Compound & System & Theory & Remark & Thermodynamic transition level ε(0/-2) relative to the Si valence band maximum [eV] \\
\hline
interstitial O near the interface of SiO2 on Si(110) & 4.8 Å into the amorphous SiO2 from interface 1, bonded to 2 Si at charge 0, bonded to 2 Si at charge -2 & HISS & one site in one model; the defect moves or rebonds away from this site; not converged with the cell's size; its depth differs with its charge; the same calculation in HSE06 missed its lab check & 0.34 \\